Crystal, Symmetry, Functional, Energy of formation [eV/atom]
orthorhombic Bi2PdCs2, Cmcm, r²SCAN, -0.49
(ClO2)BF4, Cc, r2SCAN+rVV10, -1.72
tetragonal Al2BeC2, I-42d, r²SCAN, -0.24
graftonite Fe3P2O8, -, r2SCAN+U, -2.14